Within DFT-r2SCAN, a neutral $\mathrm{V_{Ga}}$ center (5-fold site) in Ga$_{3}$ZnLa (space group P$\bar{1}$) (30-atom supercell, referenced to the pure elements) is found to have an E$_{form}$ of 0.92 eV.

Within r²SCAN+rVV10, MoZrTi$_{2}$Se$_{8}$ (space group C2/m) is found to have an average interlayer spacing of 6.150 Å.

Within DFT-r2SCAN, a neutral $\mathrm{O_{i}}$ center in TiLi$_{2}$N$_{2}$ (space group P$\bar{3}$m1) (45-atom simulation cell) is found to have a maximum atomic displacement in the host lattice of 0.137 Å.

ScS$_{3}$ (space group P2$_{1}$/m) was studied in r²SCAN+rVV10 (remark: doubtful), where its density of states within about 0.4 eV of the Fermi energy equals 0.164 states/eV per atom.

CoMoTaTi (space group F$\bar{4}$3m) was studied in EAM (force field) (remark: without LO-TO splitting), where its top zone-centre optical mode equals 246 cm⁻¹.

The (010) surface of VMo4 (space group C2/m) (4.4 Å film) was studied in HSEsol+SOC (remark: doubtful: it includes the strain energy of another functional's geometry), where its surface energy equals 3.34 J/m2.

Within DFT-PBEsol, the (001) surface of NiZrSi (space group I4/mmm) (thickness t = 6.5 Å) is found to have a work function φ of 3.07 eV.

A $\mathrm{Sb_{Zr}}$ center (site 1 of 4) in Zr$_{5}$Te$_{6}$ (space group P$\bar{3}$m1) (substitution level 1/15) was studied in DFT-HSE06, where its substitution energy E$_{sub}$ equals 3.32 eV.

A $\mathrm{N_{C}}$ center (next to 4 Si) in TiTa$_{2}$Si$_{2}$C$_{5}$ (space group P3m1) (substitution level 1/15) was studied in TM, where its density of states within about 0.4 eV of the Fermi energy equals 0.394 states/eV per atom.

Within r²SCAN+SOC, the (010) surface of AgIrMoW (space group Pmm2) (thickness t = 20.2 Å) is found to have a surface energy of 2.17 J/m2.

A $\mathrm{Al_{Zn}}$ center (site 2 of 2) in Zn$_{2}$HgMgTe$_{4}$ (space group R3m) (substitution level 1/8) was studied in DFT-r2SCAN, where its substitution energy E$_{sub}$ equals 1.09 eV.

The (100) surface of BiZrSc (space group P4/nmm) (thickness t = 10.6 Å) was studied in MACE-MPA-0 (machine-learned potential), where its surface energy equals 1.14 J/m2.

Zn$_{2}$AuPt$_{5}$ (space group Pbam) was studied in DFT-HSE06, where its density of states within about 0.4 eV of the Fermi energy equals 0.585 states/eV per atom.

Within BEEF-vdW, GaAlGe$_{2}$S$_{6}$ (space group P312) is found to have a calculated band gap of 1.42 eV.

The (010) surface of AlBN$_{2}$ (space group Pc) (thickness t = 11.3 Å) was studied in r²SCAN+rVV10, where its calculated minimum direct energy gap equals 3.796 eV.

Ca2ZrO4 (space group Pbam) was studied in HSEsol, where its calculated band gap equals 5.43 eV.

The (11$\bar{2}$0) surface of Bi$_{2}$AgPt (space group P$\bar{3}$m1) (thickness t = 8.9 Å) was studied in r²SCAN+SOC, where its work function φ equals 4.35 eV.

A neutral He interstitial in YRuGa5 (space group P4/mmm) (28-atom cell, from the pure elements) was studied in DFT-PBEsol, where its E$_{form}$ equals 1.05 eV.

Within GW (G0W0@r²SCAN), ZrKF$_{5}$ (space group Immm) is found to have a calculated minimum direct energy gap of 10.76 eV.

A neutral $\mathrm{V_{Ca}}$ center in CuCaO$_{2}$ (space group Cmcm) (32-atom simulation cell) was studied in N12, where its density of states within about 0.4 eV of the Fermi energy equals 0.202 states/eV per atom.

Within DFT-PBEsol, a neutral $\mathrm{Sc_{Bi}}$ center (site 2 of 2) in Bi$_{2}$ScNaO$_{6}$ (space group R3) (30-atom simulation cell) is found to have a calculated energy gap between occupied and unoccupied states of 0.950 eV.

Within MACE-MPA-0 (machine-learned potential), Ni$_{2}$Cu$_{3}$FePd (space group P1) is found to have an incompressibility of 159 GPa.

Within r²SCAN+SOC, Mo$_{2}$W$_{3}$Si$_{10}$ (space group I4/mmm) is found to have a formation energy of -0.36 eV atom⁻¹.

Within DFT-r2SCAN, Sc3PdNi2 (space group P4/mmm) is found to have an a-axis length of 3.192 Å and a unit-cell parameter c of 9.622 Å.